1. CaSnS2 [P21/m]: r²SCAN+rVV10 hole density of states mass 0.48 m_e, effective density of valence states at 300 K 8.4e+18 per cm³, distance to the next valence band 0.24 eV